La2Co7PtSi2 (space group C2/m) by PBEsol => magnetic moment per atom 0.40 μB/atom
K3H2F (space group Immm), (100) surface, 5.8 Å film by SevenNet-l3i5 (machine-learned potential) => surface formation energy 0.44 J/m²
HfTi₂Mo₉ (space group Immm) by PBEsol => calculated band gap Eg 0.00 eV
(101̄0)-oriented Ta₂Mn₃Si surface (space group P6₃/mmc), 8.3-Å-thick slab by PBEsol => mean nearest-neighbour (NN) spacing 2.454 Å, separation of the film's two opposite outermost atomic planes 7.292 Å, shortest interatomic distance 2.105 Å
SrAl₄O₇ (space group C2/c), Mo dopant on a Sr site (MoSr), 1 out of 4 by SOGGA (remark: doubtful) => calculated widest gap in the density of states around EF 1.865 eV [experiment: SrAl4O7 (C2/c): optical gap 5.11 eV (powder, doped with 15% Dy3+, combustion synthesis, UV absorption)]
V₄AuC₂S (space group P6̄m2) by SevenNet-0 (machine-learned potential) => bulk elastic modulus 194 GPa
PtAu15 (space group P-6m2), neutral N interstitial, 32-atom cell by r²SCAN => DOS near EF (about ±0.4 eV) 0.339 states/eV per atom
(100)-oriented Rb₂PtAs₂ surface (space group Cmcm), 6.6-Å-thick slab by HSE06 => CBM depth below vacuum 0.98 eV
Y2ZrP3 (space group I4/mmm), (100) surface, 9.7 Å film by r²SCAN => calculated band gap Eg 0.00 eV
tetragonal MoGe₂, Ta dopant on a Ge site (TaGe), 1 out of 18 by PBEsol => energy of substitution 1.38 eV
D0a MoNi₃ by OFR2 (remark: doubtful: it includes the strain energy of another functional's geometry) => formation enthalpy -0.10 eV/atom
(101̄0)-oriented MgGdAg surface (space group P6̄2m), 6.6-Å-thick slab by PBEsol+SOC (remark: not the ground state; doubtful: the cell's symmetry or starting geometry may have kept it from a lower structure) => magnetic moment per atom 2.50 μB/atom